crystal  system  functional  remark  result
(111) surface of TiN with a full oxygen overlayer where the next nitrogen layer would lie and hydrogen on every third oxygen atom  F atom (bonded to Ti of the surface; accepting an H bond from O) of reacted ClF3 (split into Cl (on Ti), 2 × F (on Ti) and HF (with H from the slab, with no bond to the surface)), coverage 1.08 per nm²  PBEsol ΔSCF on r²SCAN+rVV10 geometries  not checked against measurements; an idealized termination; other products may be lower  ΔE_B(F 1s) + Φ(adsorbate-free surface), relative to the average over 3 F bonded to Cl in gaseous ClF3 -5.10 eV
Mn on the Al site at the coincidence interface between RuAl(110) and Ta-terminated TaN(0001) in the WC structure  one solute atom per 1.51 nm², matched at 6:10 surface cells, rotated by 24.7°, TaN strained by 1.6% and -0.5%  PBEsol  the same calculation in r2SCAN missed its lab check; an idealized interface, with no sites tried inside the TaN; the conductor would break within itself first  change in ideal work of separation per segregant atom, Rice-Wang thermodynamic model, segregant on the RuAl fracture surface (negative if embrittling) -0.05 eV
amorphous SiO2 with 2.1 OSiMe3 and 2.1 OH per nm²  C atom (in C5H8O2; bonded to 3 H and C; one of 2 alike) of reacted acetylacetone (enol) (turned into C6H11O2 (with CH3 from the slab, on Si)), coverage 0.69 per nm²  r²SCAN on r²SCAN+rVV10 geometries  one small patch, and a learned potential made the glass; the surface is metastable, as it has a lower form; other products may be lower  ground-state QTAIM charge of C 0.03 e; final-state Bader charge of C, including the core-hole charge -1.08 e; gain in QTAIM electron population of the adsorbate due to the core hole (exaggerates the charge transfer) 0.19; full span of initial-state C 1s XPS shifts within the set of like atoms (highest − lowest) 0.25 eV
β-Ga2O3 (space group C2/m) doped with 1.6×10²¹ cm⁻³ Mn (4.17% substitution on the Ga sublattice)  periodic array of neutral dopants, site beside 6 O, at the undoped r2SCAN lattice, lowest competing form, site symmetry 1  r2SCAN  not checked against measurements  energy relative to the preferred form with site symmetry m 0.00 eV; average Mn nearest-neighbor distance 2.020 Å; smallest first-neighbour distance around manganese 1.914 Å; length of the longest bond between manganese and its nearest neighbours 2.211 Å; shift of Mn away from its nominal lattice site 0.03 Å; total magnetization per dopant atom 4 Bohr magnetons